Crystal	Symmetry	Case	Functional	Result	expt.
Sn3ZnRb	No. 63	(010) surface plane	r2SCAN	γ_surf 0.40 J/m2	-
In8IrCa2	No. 123	(001) surface plane	r2SCAN	γ_surf 0.65 J/m2	-
Cr3GaMg2S8	No. 166	-	r2SCAN	enthalpy of formation -1.18 eV per atom	-
YAl	Pm-3m	-	r2SCAN	shear modulus μ 38.2 GPa; elastic modulus (E) 96 GPa	-
chalcopyrite AgInSe2	I-42d	-	r2SCAN	theoretical density 5.63 g/cc; signed distance to the hull of all other phases (positive above) -34 meV/atom; cohesive energy 3.12 eV per atom	density = 5.81 g/cm³ (chalcopyrite, X-ray), cohesive energy = 3.122 eV per atom (heat of atomization)
antiperovskite InTi3C	No. 221	-	r2SCAN	B0 157 GPa	-
AlCoCsF6	No. 74	-	HSE06	enthalpy of formation -3.21 eV per atom	-
MgBeSi2As4	I-4	-	r2SCAN, Reuss's bound at 300 K	r2SCAN Reuss-averaged bulk modulus at 300 K 71.3 GPa	-